compound, space group, theory, states at the Fermi level [per eV per atom]
Pd5PbSb, P4/mmm, DFT-r2SCAN, 0.39
LaMgCu4, "F-43m, #216", DFT-r2SCAN, 0.49
BaIrSn5, P4/mmm, DFT-r2SCAN, 0.28
Sc2CoSn2, C2/m, DFT-r2SCAN, 0.44
ε1-Cu3Ge, Pmmn, DFT-r2SCAN, 0.26
Nb2Te, "P4/nmm, #129", r2SCAN+rVV10, 0.74
TiNiSi-type HoPdAl, -, DFT-r2SCAN, 0.41
BaCaMg2Si2, "P-3m1, #164", DFT-r2SCAN, 0.10
FeRhPt3, "Cmcm, #63", DFT-r2SCAN, 0.68
Ac2CuRuO6, "I4/m, #87", r2SCAN+U, 0.046
Ca2RhAg3, "R-3m, #166", DFT-r2SCAN, 0.36
Zr6ZnSn2, P-62m, DFT-r2SCAN, 0.93
Sc12NbC7, "R-3, #148", DFT-r2SCAN, 0.52
NiAs-type cobalt monoantimonide, "P63/mmc, #194", DFT-r2SCAN, 0.49
Ca3Ni, Cmcm, r2SCAN+rVV10, 0.53
V4GaSn, P4/mmm, DFT-r2SCAN, 0.81
MnCu2Au6, C2/m, DFT-r2SCAN, 0.29
Y8CoIn3, "P63mc, #186", DFT-r2SCAN, 0.11
Zr2Fe, "C2/m, #12", DFT-r2SCAN, 0.77
Y6CP2Te3, "C2/m, #12", DFT-r2SCAN, 0.33
La8RuAg2N, "P-1, #2", DFT-r2SCAN, 0.94
Ti3Zn3C, Fd-3m, DFT-r2SCAN, 0.52
double perovskite Eu2MgIrO6, -, DFT-r2SCAN, 0.76
Sc4Pd2In5, "P2/m, #10", DFT-r2SCAN, 0.58